Within DD-PBE0 on HSE06 geometries, the point defect Sr_Al in AlN (charge state 0, total spin 1/2, point group approx. Cs) is found to have a total spin population on the Al atoms of 0.00 electrons, a total spin population on the N atoms of 0.95 electrons and a total spin population on the Sr atoms of 0.05 electrons.